Computed values

HfMgZr in #11, 2 + 2 superlattice by HSE06 (remark: doubtful: it includes the strain energy of another functional's geometry) => enthalpy of formation 0.02 eV per atom
C2GaInO2Y2 in #156, 1 + 1 superlattice by HSE06 => enthalpy of formation -1.35 eV per atom
InBAl4P2Sb4 in Pmm2, 1 + 1 superlattice by r²SCAN => enthalpy of formation -0.13 eV per atom
CoInNiPdSb in #25, 1 + 1 superlattice by r²SCAN (remark: doubtful: it includes the strain energy of another functional's geometry) => enthalpy of formation -0.11 eV per atom